compound  space group  theory  result
monoclinic CuGaHg₂S₂Te₂  C2, monoclinic  DFT-r2SCAN  mean Te–neighbor distance (4 nearest neighbors) 2.719 Å; mean S–neighbor distance (4 nearest neighbors) 2.464 Å
monoclinic CdMgSe₂Te₂Zn₂  C2, monoclinic  DFT-r2SCAN  mean Te–neighbor distance (4 nearest neighbors) 2.722 Å; mean Se–neighbor distance (4 nearest neighbors) 2.552 Å